Compound  System  Functional  Remark  Thermochemical threshold at 0 K [eV]
the gas-phase dissociative ionization e⁻ + WO2(OH)2 → WO2(OH) + OH⁺ + 2 e⁻  -  B2GP-PLYP-D3(BJ)//ωB97X-D3(BJ)  not checked against measurements  18.11
reaction SiClBr2I(g) + e⁻ → SiClBr2⁺(g) + I(g) + 2e⁻  -  CCSD(T)//ωB97X-D3(BJ)  not checked against measurements  10.62
gas-phase dissociative ionization e⁻ + MoCl4(PMe3)2 → MoCl3(PMe3)2 + Cl⁺ + 2 e⁻  -  r²SCAN-D4//ωB97X-D3(BJ)  not checked against measurements  16.38
electron-induced loss of a singly charged fluorine cation from gas-phase NbFCl4 leaving neutral NbCl4 and 2 free electrons  -  B2GP-PLYP-D3(BJ)//ωB97X-D3(BJ)  not checked against measurements  21.95
gas-phase ion-pair formation e⁻ + ZnMe(OMe) → ZnMe⁺ + OCH3⁻ + e⁻  -  CCSD(T)//ωB97X-D3(BJ)  not checked against measurements  9.59
the gas-phase dissociative ionization e⁻ + GaF → Ga⁺ + F + 2 e⁻  -  CCSD(T)//ωB97X-D3(BJ)  not checked against measurements  11.97
the gas-phase dissociative ionization e⁻ + AlMe(OH) → AlMe⁺ + OH + 2 e⁻  -  ωB97M-V//ωB97X-D3(BJ)  not checked against measurements  11.56
the gas-phase ion-pair formation e⁻ + C5F10O → i-C3F7⁻ + CF3CO⁺ + e⁻  parent molecule: perfluoro(3-methyl-2-butanone)  r²SCAN-D4//ωB97X-D3(BJ)  not checked against measurements  9.41
gas-phase dissociative ionization e⁻ + Y(vinyl)Cl2 → Y(vinyl)Cl⁺ + Cl + 2 e⁻  -  CCSD(T)//ωB97X-D3(BJ)  not checked against measurements  11.37
gas-phase dissociative ionization e⁻ + 1,2,4,5-C6H2F4 → C6H2F3⁺ (SMILES Fc1[c]cc(F)c(F)c1) + F + 2 e⁻  parent molecule: 1,2,4,5-tetrafluorobenzene  r²SCAN-D4//ωB97X-D3(BJ)  -  14.21
the gas-phase dissociative ionization e⁻ + SnBrI → SnI + Br⁺ + 2 e⁻  -  CCSD(T)//ωB97X-D3(BJ)  not checked against measurements  14.91
gas-phase dissociative ionization e⁻ + CuH(vtms) → Cu(vtms) + H⁺ + 2 e⁻  vtms: vinyltrimethylsilane  PBE0-D3(BJ)//ωB97X-D3(BJ)  not checked against measurements  17.04